Simulation summary

Compound, Symmetry, Case, Theory, Remark, Result
Sr-doped polar orthorhombic ZrO₂ (Pca2₁) with Sr on 3.12% of cation sites and charge-compensating vacancies on 1.56% of O sites, -, "-3% biaxially strained (001) film, disorder represented by a single Zr₃₁SrO₆₃ SQS, concerted polarization flip, polar and spacer layers exchanging roles", DFT-PBEsol, not checked against measurements, "polarization switching barrier 51.0 meV per formula unit; reaction energy of polarization switching, E_final − E_initial, without dopant rearrangement 29.1 meV per formula unit; half of the polarisation reversal 2P_s along the c-axis 58.4 μC/cm2"
elementary step CH₂NCH₂* → CH₂N* + CH₂* on Si-terminated PtSi(011) (b < a < c setting), -, -, harmonic transition-state theory on RPBE//rev-vdW-DF2, -, log10 of the forward rate constant in s⁻¹ at 200 °C 5.0; log10 of the forward rate constant in s⁻¹ at 300 °C 6.5; log10 of the forward rate constant in s⁻¹ at 400 °C 7.6; base-10 logarithm of the per-site reverse rate constant in s⁻¹ at 300 °C and unit coverages 5.2
an O vacancy near the interface of Al2O3 on Al0.25Ga0.75N(0001), -, "3.2 Å into the amorphous Al2O3 from interface 2, the N face, (000-1), of Al0.25Ga0.75N against Al2O3, at a site bonded to 3 Al, Fermi level at the VBM of Al0.25Ga0.75N, against O2 molecules", DFT (r2SCAN), one site in one model; not checked against measurements, E_form(q = +1) 3.88 eV; E_form(q = 0) 6.77 eV
monoclinic HfO2, P21/c, "S on O's site next to a vacancy of O, charge +2, on the O site with 3 Hf at 2.04 to 2.14 Å, atom: Hf with 5 O at 2.02 to 2.17 Å and 1 S at 2.43 Å, 2.3 Å from the defect", HSE06 ΔSCF on r2SCAN geometries, "such values missed their lab check, which had only other elements; the frozen core may make Hf's shifts 10 to 20% too large", change in hafnium 4f binding energy from its perfect-crystal value 0.42 eV
AlMe2Cl adsorbed on α-quartz SiO2(0001) with 9.7 F per nm², -, "coverage 0.70 per nm², intact", RPA+rSE@PBEsol//r2SCAN+rVV10, "not checked against measurements; counts from the monomer, though the vapour can be largely dimers; at best metastable, as a reacted form is lower in r2SCAN+rVV10", "electronic adsorption energy ΔE_ads, exothermic negative -0.47 eV"
"single Mo adatom on Si(100)-(2×1), with one NH2 and one H on each dimer, and every NH2 on the same side of the row", -, surface reactions not excluded, rev-vdW-DF2, "the same calculation in r2SCAN+rVV10 missed its lab check; may include a change of the surface itself; an atom lies within the surface; it reacts with the surface, and a lower structure may well be missing", binding energy relative to the free atom (positive = bound) 3.96 eV
monoclinic zirconia, P2₁/c, "F interstitial next to a H interstitial (Fᵢ–Hᵢ), energetically preferred configuration in each charge state", hybrid DFT (HSE06), not checked against measurements, lowest principal value of the force dipole tensor at defect charge q = 0 (positive when it dilates the crystal) -0.1 eV; median of the three elastic dipole tensor eigenvalues for the defect with charge 0 (positive when the crystal tends to expand) 7.4 eV; largest eigenvalue of the defect force-dipole tensor at charge 0 (positive when the defect expands the lattice) 8.0 eV
zinc oxide (ZnO), -, "F dopant on an O site next to a N dopant on an O site (F_O–N_O), charge +1, spin 1/2, about Cs symmetry, nucleus: N with 4 Zn at 1.91 to 2.04 Å, part of the defect and with the most spin", hybrid DFT (HSE06), -, p contribution to the site's PAW-sphere spin magnetisation 0.451 electrons
4H-silicon carbide, -, "F dopant on a C site next to a Si monovacancy (F_C–V_Si), 4H polytype, charge +1, spin 1, on the hexagonal site of Si and the quasi-cubic site of C, about Cs symmetry, nucleus: F with 2 Si at 1.88 Å, part of the defect, 3.27 Å from the atom with the most spin", r2SCAN on HSE06 geometries, "rough, as it's sensitive to the k-mesh; in a test radical the isotropic part was over 25% off the all-electron value", ¹⁹F isotropic hyperfine interaction A_iso -15.7 MHz; axial component b of the fluorine-19 hyperfine interaction (A∥ = a_iso + 2b) -1.13 MHz
amorphous In-Zn-O with In:Zn = 1:1, -, "Zn atom (with a share of the trapped electrons; neighbours O at 2.02, 2.02 and 2.05 Å; nearest metal In at 2.71 Å; 1.7 Å from the defect) at an O vacancy (charge 0; the missing O was bonded to 2 In and 3 Zn; nearest metals Zn at 1.7 Å, In at 2.0 Å, Zn at 2.2 Å, Zn at 2.6 Å and In at 2.6 Å)", DFT (r2SCAN), a learned potential made the glass, increase in s-electron count within the atomic sphere relative to the same atom without the defect 0.05
reaction 1/2 [RhCl3]2(g) + 3/4 Si2H6(g) → Rh(s) + 3/2 SiCl2(g) + 9/4 H2(g), -, -, rev-vdW-DF2, "this method missed its lab check, putting depositions too far uphill", "electronic energy change of the reaction, ΔE -2.08 eV; Gibbs reaction energy at 200 °C, all gases at 1 bar each -3.68 eV; Gibbs reaction energy at 300 °C, all gases at 1 bar each -3.98 eV; Gibbs reaction energy at 400 °C, all gases at 1 bar each -4.27 eV"
amorphous InGaZnO4 of low density (5.24 g/cm³), -, "In atom (neighbours O at 2.14, 2.15, 2.20, 2.20, 2.35 and 2.59 Å; nearest metal Ga at 3.00 Å; 5.25 Å from the defect) at an O vacancy (charge +1; the missing O was bonded to 2 Ga and 1 Zn; nearest metals Ga at 1.7 Å, Ga at 1.8 Å, Zn at 3.3 Å, Ga at 3.9 Å and In at 3.9 Å)", DFT (r2SCAN), a learned potential made the glass; this form is never the stable one in HSE06, integrated s spin density within the atom's PAW sphere 0.001 electrons; p spin population ρp inside the atom's PAW sphere 0.001 electrons; d-projected spin population within the atomic PAW sphere 0.001 electrons